Zn on Sn's site next to Zn on Sn's site in rutile SnO2 (space group P42/mnm) was studied in PBE0 (remark: the host may rearrange around Zn_Sn–Zn_Sn(+2)), where its association energy for Zn(Sn)⁺ + Zn(Sn)⁺ → (Zn(Sn)-Zn(Sn))²⁺ (positive = bound) equals 1.06 eV.
An interstitial hydrogen atom in cubic BaZn₃Sn₄O₁₂ (space group Im3̄) (in the growth environment that most promotes this defect) was studied in r²SCAN with HSE06 band edges, where its defect formation energy ΔHD,q (q = +1, EF = EV) equals -1.90 eV and its defect formation energy ΔHD,q (q = 0, EF = EV) equals 1.04 eV.
Within DFT (r2SCAN), Ba3In4O9 (space group R32) is found to have a volume per atom of 15 Å3/atom.
Within DFT (r2SCAN), a (100)-oriented tetragonal TiSn₂O₄ surface (space group P4₂/mbc) (outermost layer Sn (out of SnO₂), subsurface 2 O (out of SnO₂) and Sn, from the bulk band edges) is found to have an electron affinity (EA) of 3.3 eV.
The (201̄) surface plane of monoclinic CrBr₂ (chromium(II) bromide) (space group C2/m) (outermost layer Br, subsurface Cr, from the bulk band edges) was studied in r²SCAN+U+rVV10, where its electron affinity (EA) equals 4.2 eV.
Within DFT (r2SCAN), the (11-1) surface of HfGe2O6 (space group C2/c) (ending in O over Ge) is found to have an out-of-plane displacement of outer oxygen atoms (positive away from the slab centre) of -0.12 angstrom.
Within DFT (r2SCAN), the (100) surface of Zr6O11 (space group Pmm2) (ending in Zr2O4 (out of Zr3O6) over Zr3O5, from the bulk band edges) is found to have an electron affinity (EA) of 2.3 eV.
Within r²SCAN with HSE06 band edges, an oxygen-on-nitrogen antisite defect in orthorhombic BaSi₆ON₈ (space group Imm2) (on the 4c site with fractional coordinates (0.23, 0, 0.44)) is found to have a number of singly occupied orbitals in the +1 charge state of 0.00, a number of singly occupied orbitals in the 0 charge state of 1 and a number of singly occupied orbitals in the -1 charge state of 0.00.
Within DFT (r2SCAN), the (101) surface of Y11In6Ge4 (space group I4/mmm) (ending in YGe over 2 Y) is found to have a work function φ of 3.3 eV.
a (213̄4)-oriented rhombohedral MgHfN₂ surface (space group R3̄m) (outermost layer MgHfN₂, subsurface MgHfN₂, from the bulk band edges) was studied in DFT (r2SCAN), where its IP equals 4.4 eV.
An aluminum substitutional on tin in orthorhombic Ag₂SnSeS₂ (space group Cmc2₁) was studied in hybrid DFT (HSE06), where its (-/0) level relative to the valence band maximum equals 0.07 eV and its (-/0) level's depth below the conduction band minimum equals 0.97 eV.
A configurationally random alloy of Ta₅Si₁.₅Ga₁.₅ (space group I4/mcm) was studied in DFT (r2SCAN), where its formation enthalpy equals -0.5 eV/atom.